compound  space group  method  result
Cu$_{6}$Pt$_{5}$Ni  #71  r²SCAN  occupation n_3d per Ni atom 8.8; Ni 3d-band center vs. E$_{F}$ (occupied states) -1.77 eV; occupation n_5d per Pt atom 9.2; Pt 5d-band center vs. E$_{F}$ (occupied states) -3.10 eV; occupation n_3d per Cu atom 9.7; Cu 3d-band center vs. E$_{F}$ (occupied states) -2.46 eV
NiCoLaSi$_{2}$  #119  r²SCAN  occupation n_3d per Ni atom 8.8; Ni 3d-band center vs. E$_{F}$ (occupied states) -2.33 eV; occupation n_3p per Si atom 3.0; Si 3p-band center vs. E$_{F}$ (occupied states) -3.21 eV
BiCs$_{3}$F$_{8}$  #186  r²SCAN  occupation n_2p per F atom 5.6; band center ε_2p − E$_{VBM}$ of occupied F states -2.90 eV
OsPaCsO$_{6}$  #74  r²SCAN  occupation n_5p per Cs atom 5.9; Cs 5p-band center vs. E$_{F}$ (occupied states) -7.94 eV; occupation n_6d per Pa atom 1.6; Pa 6d-band center vs. E$_{F}$ (occupied states) -4.29 eV; occupation n_5f per Pa atom 1.5; Pa 5f-band center vs. E$_{F}$ (occupied states) -2.91 eV
LaCoIn2  Cmcm  r²SCAN  occupation n_5s per In atom 1.0; In 5s-band center vs. E$_{F}$ (occupied states) -6.25 eV; occupation n_5p per In atom 2.1; In 5p-band center vs. E$_{F}$ (occupied states) -2.97 eV
Rb2Y2UTe6  C2/m  r²SCAN+rVV10  occupation n_5s per Te atom 1.7; band center ε_5s − E$_{VBM}$ of occupied Te states -10.14 eV; occupation n_5p per Te atom 4.7; band center ε_5p − E$_{VBM}$ of occupied Te states -1.75 eV
Al$_{3}$V$_{8}$  #12  r²SCAN  occupation n_3d per V atom 4.0; V 3d-band center vs. E$_{F}$ (occupied states) -1.49 eV; occupation n_3p per Al atom 2.5; Al 3p-band center vs. E$_{F}$ (occupied states) -3.32 eV
Y11Mn12C18  I-43m  r²SCAN  occupation n_4d per Y atom 2.0; occupation n_3d per Mn atom 5.7; Mn 3d-band center vs. E$_{F}$ (occupied states) -2.81 eV; occupation n_2p per C atom 3.3; C 2p-band center vs. E$_{F}$ (occupied states) -3.93 eV